| compound | system | method | max Hirshfeld ρ_spin on one CH3 group | min. Hirshfeld spin on one CH2 group | max Hirshfeld ρ_spin on one CH2 group | Hirshfeld atomic spin population of oxygen |
|---|---|---|---|---|---|---|
| gaseous Et2O⁺ | doublet, cation of: diethyl ether | ωB97X-D3(BJ) | 0.02 | 0.17 | 0.20 | 0.61 |